DFT results

Co2Hf3Si4 (space group C2/m)
functional: PET-OMat-S (machine-learned potential)
remark: without LO-TO splitting
highest optical phonon frequency at Γ: 437 cm-1

NiPb4 (space group P3121)
functional: SevenNet-l3i5 (machine-learned potential)
remark: without LO-TO splitting
highest optical phonon frequency at Γ: 128 cm-1

Sn9Si2C (space group P3m1)
functional: GFN1-xTB (tight binding)
remark: without LO-TO splitting
highest optical phonon frequency at Γ: 572 cm-1

Ta3Hf4 (space group I4/mmm)
functional: MACE-MPA-0 (machine-learned potential)
remark: without LO-TO splitting
highest optical phonon frequency at Γ: 126 cm-1

PbSn5Te6 (space group C2/m)
functional: PET-OMAD-S (machine-learned potential)
remark: without LO-TO splitting
highest optical phonon frequency at Γ: 124 cm-1

Co2BC3 (space group Fmmm)
functional: DFT (PBEsol)
remark: without LO-TO splitting
highest optical phonon frequency at Γ: 1417 cm-1

Ca3ZnO (space group Pm-3m)
functional: DFT (PBEsol)
remark: without LO-TO splitting
highest optical phonon frequency at Γ: 277 cm-1

CdNi5 (space group Cmmm)
functional: rVV10
remark: without LO-TO splitting
highest optical phonon frequency at Γ: 253 cm-1

Rh5Ag (space group Cmmm)
functional: SevenNet-0 (machine-learned potential)
remark: without LO-TO splitting
highest optical phonon frequency at Γ: 196 cm-1

Zr2Zn3Ga (space group Fmmm)
functional: MACE-MPA-0 (machine-learned potential)
remark: without LO-TO splitting
highest optical phonon frequency at Γ: 241 cm-1

Nb8Re (space group I4/mmm)
functional: GFN1-xTB (tight binding)
remark: without LO-TO splitting
highest optical phonon frequency at Γ: 180 cm-1

In5Ga3Sb4As4 (space group R3m)
functional: PET-MAD-S 1.6 (machine-learned potential)
remark: without LO-TO splitting
highest optical phonon frequency at Γ: 253 cm-1